{"compound": "a shorted capacitor of polar (Pca21) Hf0.5Zr0.5O2 (111) between Pt(111) electrodes", "system": "6 cation planes thick, ordered alloy, fcc Pt strained to fit the film, abrupt single-domain model, polarization counted from cubic fluorite, with La in place of all the outermost cations and 1/2 O removed for each outermost cation at its top interface, polarized away from the top interface, planes counted from the interface that the polarization points away from", "method": "r2SCAN+rVV10", "remark": "not checked against measurements", "polar cation–anion off-centring along the film normal in cation layer 2 [Å]": 0.12, "polar cation–anion off-centring along the film normal in cation layer 3 [Å]": 0.13, "polar cation–anion off-centring along the film normal in cation layer 4 [Å]": 0.13, "polar cation–anion off-centring along the film normal in cation layer 5 [Å]": 0.13, "polar cation–anion off-centring along the film normal in cation layer 6 [Å]": 0.19}
{"compound": "a shorted capacitor of polar (Pca21) Hf0.5Zr0.5O2 (001) between W(110) electrodes", "system": "8 cation planes thick, ordered alloy, bcc W strained to fit the film, abrupt single-domain model, polarization counted from cubic fluorite, polarized from bottom to top, with one added O atom between cation planes 4 and 5 from the bottom, one per 79 Å², neutral cell, planes counted from the interface that the polarization points away from", "method": "r2SCAN+rVV10", "remark": "not checked against measurements", "polar cation–anion off-centring along the film normal in cation layer 2 [Å]": 0.30, "polar cation–anion off-centring along the film normal in cation layer 3 [Å]": 0.31, "polar cation–anion off-centring along the film normal in cation layer 4 [Å]": 0.28, "polar cation–anion off-centring along the film normal in cation layer 5 [Å]": 0.30, "polar cation–anion off-centring along the film normal in cation layer 6 [Å]": 0.31, "polar cation–anion off-centring along the film normal in cation layer 7 [Å]": 0.32}